Calculated properties

monoclinic HfO2 (P2_1/c, no. 14), Br_O, O site, CN = 3 (Hf), d_avg = 2.08 Å, M = 1 μB (q = +2), 0 μB (q = +1) by DD-r²SCAN (remark: it has rearranged away from the named sites; one charge is never the lowest (negative U)) → double donor level (2+/+) above E_v 1.07 eV, double donor level (2+/+) below E_c 5.51 eV
4H-SiC (P63mc), Au on Si's site, on the hexagonal site of Si, net spin 2 μB at charge -1 and 1 μB at charge -2 by HISS (remark: this method missed its lab check) → double acceptor level (-/2-) above E_v 2.43 eV, double acceptor level (-/2-) below E_c 1.25 eV